Calculated properties

crystal  space group  system  functional  remark  result
MgSbSe2I  C2/m  (010) surface, 4.0 Å film  DFT (PBEsol)  -  conduction band minimum below the vacuum level 3.89 eV
(100)-oriented tetragonal CaLaZn surface  I4mm, tetragonal  9.0 Å film  WC  -  E_vac − EF 2.10 eV
hexagonal GeNiTa  P-62m, hexagonal  neutral Ge monovacancy (VGe) (next to 3 Ni and 6 Ta), 27-atom cell  DFT (LDA)  -  near-Fermi-level density of states (DOS, window half-width ≈ 0.4 eV) 0.740 states/eV per atom
(010)-oriented monoclinic Au2Ca3Sr4 surface  C2/m, monoclinic  6.2 Å film  hybrid DFT (HSE06)  -  near-Fermi-level density of states (DOS, window half-width ≈ 0.2 eV) 0.817 states/eV per atom
TaZn3  P63/mmc  (0001) surface, 15.5 Å film  vdW-DF3-opt1  doubtful: it includes the strain energy of another functional's geometry  surface formation energy 2.05 J m-2
rhombohedral Bi3SbSeTe5  R3m, rhombohedral  As at the Se position (AsSe), 1 in 4  rVV10  -  ΔE_sub 1.07 eV
PtAg  -  (110) film, about 8 Å thick ({100} on the underlying cubic axes), with Cu for the outermost Ag  BEEF-vdW  -  near-Fermi-level density of states (DOS, window half-width ≈ 0.2 eV) 0.721 states/eV per atom
(001)-oriented monoclinic O8Pb2TeU surface  P2_1/c, monoclinic  7.9 Å film  HISS  -  valence band maximum below the vacuum level 7.12 eV
Ti3Mo3Ge2Si  P31m  neutral Ti-on-Ge antisite, 27-atom cell  OFR2  -  near-Fermi-level density of states (DOS, window half-width ≈ 0.4 eV) 0.764 states/eV per atom
(11-20)-oriented rhombohedral CSbTi2 surface  R-3m, rhombohedral  6.4 Å film  DFT (r2SCAN)  -  surface formation energy 1.69 J m-2
BaPtGe3  I4mm  Pd substituting for Pt, 1 in 5  DFT (r2SCAN)  -  ΔE_sub 0.45 eV
InSbSe3  -  2D slab  DFT (LDA)  -  valence band maximum below the vacuum level 5.38 eV